Simulation summary

* Rh(hfac)(CO)2 adsorbed on Rh(111) precovered with 23.5 B per nm², 1.57 nm² cell, hfac: hexafluoroacetylacetonate: rev-vdW-DF2 (remark: the surface itself rearranges; the layer has a lower arrangement that the search missed; the search may have missed a lower arrangement of the layer) closest Rh(ads)–B(surf) contact 2.09 Å, closest C(ads)–B(surf) contact 1.56 Å, closest O(ads)–B(surf) contact 1.40 Å, longest Rh-C bond length in the adsorbate 2.01 Å, longest C-O bond length in the adsorbate 1.46 Å, internal Rh-O bond length of the adsorbate 2.19 Å